First-principles data

According to DFT (PBEsol), a slab model of the (10-10) surface of AsBa3Na3Sb2 (slab thickness of about 7 Å, indexed in the ordered cell, Ba atoms nearest the surface replaced with Sr) (remark: doubtful: the gap is so narrow that the bands may be crossed or inverted) has a calculated band gap of 0.1 eV.